DFT results

Q: What does SCAN give for V2Pt3 [Immm] (at 1.5 GPa)?
A: The density of states within about 0.2 eV of the Fermi level is 0.768 states/eV per atom.

Task: estimate the DFT-PBEsol result for MnW5 [Cmmm] ((110)-layered antiferromagnetic order).
Answer: density of states within about 0.4 eV of the Fermi level 0.783 states/eV per atom and largest spin moment on one atom 1.123 μB

Q: What does AM05 give for HgMgS2 [R3m]?
A: The bulk modulus is 55 GPa.

Task: estimate the HISS result for Ni3AgSn2Sb [Cm].
Answer: volume 17.0 Å³/atom

Q: What does DFT-r2SCAN give for Sc3PdNi2 [P4/mmm]?
A: The density of states within about 0.2 eV of the Fermi level is 0.582 states/eV per atom, the shear modulus (Hill average) is 43.60 GPa, the Young's modulus (Hill average) is 116.5 GPa, the elastic constant C11 is 168.8 GPa, the elastic constant C12 is 86.03 GPa and the elastic constant C13 is 96.64 GPa.

Q: What does MVS give for PtO2 [Pa-3]?
A: The onset of strong absorption (10 per μm) is 1.842 eV, the reflectance at 589 nm is 28.74 %, the refractive index at 589 nm is 3.196, the extinction coefficient at 589 nm is 0.577, the refractive index at 193 nm is 1.893 and the extinction coefficient at 193 nm is 2.283.

Q: What does PET-MAD-S 1.6 (machine-learned potential) give for Sr2Zn3Ga4Si [P-4m2] (remark: without LO-TO splitting)?
A: The highest zone-center phonon frequency is 276 cm-1.

Q: What does SG4 give for HfNbMnFe [F-43m]?
A: The theoretical band gap is 0.00 eV.

Q: What does SevenNet-l3i5 (machine-learned potential) give for NaZr3O6 [Cm]?
A: The formation energy is -2.94 eV/atom.

Task: estimate the DFT-HSE06 result for NaFeSb2O6 [R3] (lattice fixed to that of NaFeBi2O6).
Answer: net magnetic moment 0.50 μB/atom

Task: estimate the GAM result for Cd2Be4Se3Te3 [P3m1] ((0001) plane strained biaxially by +1.6%).
Answer: energy relative to the unstrained cell 3.067 meV/atom and mean in-plane stress, positive in tension 1.373 GPa

Task: estimate the r²SCAN+rVV10 result for HfZrVTe6 [Cm].
Answer: net magnetic moment 0.20 μB/atom